Computed values

Formula; Space group; Case; Functional; Margin from the conduction edge up to the lowest empty d level by G0W0 from HSE06 [eV]
monoclinic CuO; -; -; spin-polarised G0W0@HSE06; 0.00
wolframite NiWO4; -; -; spin-polarised G0W0@HSE06; 0.00
monoclinic O3 Ti2; No. 15; -; spin-polarised G0W0@HSE06; 0.00
monoclinic O4 Ti1 V1; No. 13; start: HSE06; spin-polarised G0W0@HSE06; 0.00
monoclinic Fe1 Ta1 Te3; No. 11; start: HSE06; spin-polarised G0W0@HSE06; 0.00
CuVF6; P-1; -; spin-polarised G0W0@HSE06; 0.00
tetragonal O4 Ta1 Ti1; No. 109; start: HSE06; spin-polarised G0W0@HSE06; 0.00
rhombohedral Al3 Cr1 O6; No. 146; start: HSE06; spin-polarised G0W0@HSE06; 0.00
cubic LaCuO3; -; -; spin-polarised G0W0@HSE06; 0.00
MnSb2F12; P-1; start: HSE06; spin-polarised G0W0@HSE06; 3.87
K3V3O8; P-3m1; -; spin-polarised G0W0@HSE06; 0.00
triclinic As1 Ni1 O3; No. 1; -; spin-polarised G0W0@HSE06; 0.00